DFT results

Q: What does r²SCAN give for Sr4Pt2Al3 [C2/m]?
A: The single-crystal elastic constant C46 is -9.1 GPa.

Q: What does r²SCAN give for Nd3ReO7 [Cmcm]?
A: The bulk modulus B is 145 GPa.

Task: estimate the r²SCAN result for NiP$_{2}$RhSr [I-4m2].
Answer: E$_{f}$ -0.92 eV atom⁻¹

Task: estimate the r²SCAN result for PPtRh [Pcca].
Answer: DOS at E$_{F}$ 0.39 per eV per atom